First-principles data

formula; symmetry; case; theory; remark; result
Ru3 Si2 Ta2; R3m, #160; Ni incorporated on the Ru sublattice (site 1 of 3), 1 in 12; vdW-DF2; doubtful: the moment doesn't fit the electron count, so bands are partly filled on this k-mesh; "net spin magnetic moment per cell 0.901 Bohr magnetons; largest local magnetic moment (spin contribution) 0.166 Bohr magnetons"
Fe4 Nb1 Ti1; F4̄3m, #216; Co incorporated on the Fe sublattice, 1 in 16; LDA; doubtful: the result may owe much to the strain of another method's geometry; "net spin magnetic moment per cell 16.7 Bohr magnetons; largest local magnetic moment (spin contribution) 1.309 Bohr magnetons"
Cs2LiIrBr6; P-3m1; Te substituting for Br, 1 in 18; PBEsol; -; "net spin magnetic moment per cell 1 Bohr magnetons; largest local magnetic moment (spin contribution) 0.318 Bohr magnetons"
B1 Cu1 S2; I4̄2d, #122; Pb incorporated on the Cu sublattice, 10% Pb; r²SCAN; doubtful; "net spin magnetic moment per cell 0.287 Bohr magnetons; largest local magnetic moment (spin contribution) 0.035 Bohr magnetons"
Al1 O4 V1; F4̄3m, #216; Ge incorporated on the Al sublattice, 12.5% Ge; EV93; -; "net spin magnetic moment per cell 1.001 Bohr magnetons; largest local magnetic moment (spin contribution) 0.226 Bohr magnetons"
Al3 B2 N5; R3m, #160; neutral Al vacancy (site 2 of 3), 40-atom cell; r2SCAN+rVV10; -; "net spin magnetic moment per cell 3 Bohr magnetons; largest local magnetic moment (spin contribution) 0.657 Bohr magnetons"
Lu1 O6 Sc1 Y2; P6̄m2, #187; neutral Y vacancy, 30-atom cell; PBEsol; -; "net spin magnetic moment per cell 2.945 Bohr magnetons; largest local magnetic moment (spin contribution) 0.398 Bohr magnetons"
Ge1 S2; P4₂/nmc, #137; Fe incorporated on the Ge sublattice, 1 in 8; PBEsol+SOC; doubtful: the moment doesn't fit the electron count, so bands are partly filled on this k-mesh; "net spin magnetic moment per cell 3.682 Bohr magnetons; largest local magnetic moment (spin contribution) 3.046 Bohr magnetons; magnitude of the largest atomic orbital magnetic moment 0.047 Bohr magnetons"
Mn1 Pt2 Sc1; P4/mmm, #123; Mo incorporated on the Mn sublattice, 1 in 8; PBEsol; doubtful; net spin magnetic moment per cell 26.77 Bohr magnetons
CaWO4; I41/amd; F substituting for O, 1 in 24; r2SCAN+rVV10; -; net spin magnetic moment per cell 1 Bohr magnetons
Al6 As6 Ga1 Sb1; R3m, #160; neutral Al vacancy (site 5 of 6), 42-atom cell; PBEsol; doubtful: the moment doesn't fit the electron count, so bands are partly filled on this k-mesh; "net spin magnetic moment per cell 0.556 Bohr magnetons; largest local magnetic moment (spin contribution) 0.071 Bohr magnetons"
Hf1 O4 V1; C2/m, #12; S incorporated on the O sublattice (site 1 of 4), 1 in 24; PBEsol; -; "net spin magnetic moment per cell 6 Bohr magnetons; largest local magnetic moment (spin contribution) 0.780 Bohr magnetons"
Cs2 O7 U2; C2/m, #12; neutral O vacancy (3-fold site), 33-atom cell; PBEsol; doubtful; net spin magnetic moment per cell 2 Bohr magnetons
epsilon-VPO₅; Cc, #9; Ge incorporated on the P sublattice, 1 in 4; PBEsol+U; -; "net spin magnetic moment per cell 1 Bohr magnetons; largest local magnetic moment (spin contribution) 0.271 Bohr magnetons"
In2 S3; Cm, #8; neutral In vacancy, 35-atom cell; r²SCAN; -; "net spin magnetic moment per cell 1 Bohr magnetons; largest local magnetic moment (spin contribution) 0.379 Bohr magnetons"
Ba2 Cu3 O6 Sm1; P4/mmm, #123; Cl incorporated on the O sublattice (5-fold site), 1 in 24; PBEsol; doubtful; net spin magnetic moment per cell 19.44 Bohr magnetons